Calculated properties

- Tl8RuP7O16F16 in Amm2: r2SCAN+rVV10 heat of formation -2.16 eV per atom